[PBEsol] tungsten manganese cobalt phosphide (WMnCo₂P₂) (space group Pmn2₁), +1% (100) biaxial strain: longest Co–neighbour distance in the first coordination sphere = 2.273 Å, εzz (z normal to the (100) plane) = -1.172 %
[PBE] MnCoNi6 (space group C2/m), -0.5% biaxial strain in the (001) plane: longest Co–neighbour distance in the first coordination sphere = 2.493 Å, εzz (z normal to the (001) plane) = 0.471 %
[PBEsol] Li2CoCl4 (space group Cmmm), +0.5% uniaxial strain along [010]: longest Co–neighbour distance in the first coordination sphere = 2.408 Å, average Poisson strain = -0.112 %
[LDA] La₂Co₃Cu₃ intermetallic (space group Pmmm): longest Co–neighbour distance in the first coordination sphere = 2.950 Å
[PBEsol] CoFe intermetallic (space group Imma): longest Co–neighbour distance in the first coordination sphere = 2.809 Å
[PBE] tungsten cobalt silicide (WCoSi) (space group Amm2), ε_[010] = +0.8%, uniaxial: longest Co–neighbour distance in the first coordination sphere = 2.801 Å, average Poisson strain = -0.183 %
[PBE] Fe₈Co₅Ni₃ intermetallic (space group P2/m), +0.8% (001) biaxial strain: longest Co–neighbour distance in the first coordination sphere = 3.094 Å, εzz (z normal to the (001) plane) = -0.849 %
[PBEsol] cobalt monoboride (space group Pnma), ε_[100] = +2%, uniaxial: longest Co–neighbour distance in the first coordination sphere = 2.133 Å, average Poisson strain = -0.628 %
[PBE] RuIrCo2 (space group C2/m), -1.6% uniaxial strain along [010]: longest Co–neighbour distance in the first coordination sphere = 2.673 Å, average Poisson strain = 0.399 %
[PBE] ruthenium cobalt silicide (RuCo₄Si₁₀) (space group Immm), -0.75% (001) biaxial strain: longest Co–neighbour distance in the first coordination sphere = 2.330 Å, εzz (z normal to the (001) plane) = 0.802 %
[PBEsol] CoNiGeSi (space group Pmc2₁), ε_[100] = -4.5%, uniaxial: longest Co–neighbour distance in the first coordination sphere = 2.379 Å, average Poisson strain = 1.874 %
[PBEsol] CoNiAl₂ intermetallic (space group Pm), -1.6% (001) biaxial strain: longest Co–neighbour distance in the first coordination sphere = 3.032 Å, εzz (z normal to the (001) plane) = 0.886 %
[PBE] Fe₇Co intermetallic (space group C2/m), ε_[001] = +3%, uniaxial: longest Co–neighbour distance in the first coordination sphere = 2.536 Å, average Poisson strain = -0.760 %
[PBE] Fe₄Co₃Pt intermetallic (space group Cmmm), ε_[010] = -1%, uniaxial: longest Co–neighbour distance in the first coordination sphere = 2.494 Å, average Poisson strain = 0.457 %
[PBE] cobalt nickel silicide (CoNi₃Si₈) (space group Cmmm), +3% (001) biaxial strain: longest Co–neighbour distance in the first coordination sphere = 2.358 Å, εzz (z normal to the (001) plane) = -2.163 %
[PBEsol] CoNi2Cu3Sn2 (space group Pm), +3% uniaxial strain along [100]: longest Co–neighbour distance in the first coordination sphere = 2.916 Å, average Poisson strain = -0.975 %